When neutral v_O in W2Bi7YTe2O24 [P1, triclinic] is calculated with r2SCAN+U, the change of the net moment by a vacancy is 0.00 μB. When NaSc6HfTa2C6F6 [C2/m] is calculated with r2SCAN, the calculated band gap is 0.00 eV. When SrBe4O5 [Cmm2] is calculated with r2SCAN, the shear modulus is 59 GPa and the Young's modulus is 151 GPa. When cubic strontium cobaltate is calculated with r2SCAN, the bulk modulus is 163 GPa. When Na12C5N10 [C2/m, monoclinic] is calculated with r2SCAN, the volume is 14.3 Å³ per atom. When Al5Ru8Ta3 [I4/mmm, tetragonal] is calculated with r2SCAN, the shear modulus is 130 GPa and the Young's modulus is 332 GPa. We ran HSE06 on Ba3SrO8 [C2/m, monoclinic] and found that its calculated least direct gap is 3.95 eV. We ran r2SCAN on AlScBeO4 [Pnma, orthorhombic] and found that its bulk modulus is 185 GPa. We ran r2SCAN+U on V3InMg4P16O48(1 0 0) surface [P-1, triclinic] (remark: may be polar) and found that its surface energy is 0.70 J/m². When AlInP2 [Pmn2_1, orthorhombic] is calculated with r2SCAN, the volume is 23.0 Å³ per atom. We ran r2SCAN on Ga3AsS3 [R3m, rhombohedral] and found that its binding energy of a hydrogen-like donor is 30.4 meV, its orbital radius of a hydrogen-like donor is 21.0 Å and its static permittivity that screens a point charge is 11.2. When GaRbSe2(1 1 0) surface [I4/mcm, tetragonal] is calculated with r2SCAN, the surface energy is 0.18 J/m². We ran r2SCAN on Sc4Hf3O12 [P-1] and found that its volume is 11.6 Å³ per atom. We ran r2SCAN on Sc7Y3O14(1 1 -3) surface [P1, triclinic] and found that its surface energy is 1.36 J/m². When O_i in tetragonal Cu3YBa2O6 [P4/mmm, tetragonal] is calculated with r2SCAN+U, the binding energy of one added O atom is 0.77 eV, the volume that one added O atom takes up is 0.3 Å³, the change of the cell's net moment with one O atom added is 0.00 μB and the size of the change of volume on adding one O atom is 0.3 Å³. When La7Sb6 [R3, rhombohedral] (spin polarization neglected) is calculated with r2SCAN, the formation energy is -1.31 eV per atom. We ran DD-r2SCANH with spin-orbit coupling on Pb6Ba3Te2Se7 [P-31m, trigonal] and found that its calculated band gap is 1.19 eV. When Ba2Na2CsH5Cl2 [I4/mmm, tetragonal] is calculated with r2SCAN, the density is 3.47 g/cm³, the energy above competing phases is 17 meV/atom and the cohesive energy is 2.85 eV/atom. We ran r2SCAN on NaLu4Si8PON16 [P1] and found that its formation energy is -1.49 eV per atom. When Ti3C2Sb2 [R-3m, rhombohedral] is calculated with r2SCAN, the density is 5.96 g/cm³, the energy above competing phases is -13 meV/atom, the cohesive energy is 5.66 eV/atom and the states at Fermi level is 0.24 per eV per atom. When Sr2Ba2GeTe2 [Fdd2, orthorhombic] is calculated with r2SCAN+rVV10, the bulk modulus is 30 GPa. We ran r2SCAN on Co3Ni2Pt [P-1] and found that its density is 11.72 g/cm³, its energy above competing phases is 55 meV/atom, its cohesive energy is 4.89 eV/atom and its states at Fermi level is 0.84 per eV per atom. We ran LAK on Mg14Zn15Al2Si29P60 [I-4] and found that its formation energy is -0.48 eV per atom. We ran r2SCAN on CaSrKNF2(01-13) surface [P3m1, trigonal] and found that its surface energy is 0.54 J/m². When GeV2MoO10 [P-1, triclinic] is calculated with r2SCAN+U, the shear modulus is 42 GPa and the Young's modulus is 101 GPa. We ran r2SCAN on Mo3VSn3SbO16 [Cmm2, orthorhombic] and found that its volume is 11.5 Å³ per atom. We ran r2SCAN on La3CmW6O24 [P1, triclinic] and found that its density is 7.00 g/cm³, its energy above competing phases is 1 meV/atom and its cohesive energy is 6.71 eV/atom. We ran G0W0 with spin-orbit coupling on Zn3MgSe4 [P-43m, cubic] and found that its calculated band gap is 2.94 eV. When NiLa(0 1 0) surface [Cmcm, orthorhombic] (spin polarization neglected) is calculated with r2SCAN, the work function is 2.32 eV. When AlCd2AgTe4 [I-42m, tetragonal] is calculated with HSE06, the calculated least direct gap is 1.83 eV. When LaBO3 (lanthanum orthoborate) [R-3c, rhombohedral] is calculated with r2SCAN, the shear modulus is 34 GPa and the Young's modulus is 94 GPa. We ran HSE06 on W2Rb3O8 [P2/c, monoclinic] and found that its calculated band gap is 2.54 eV.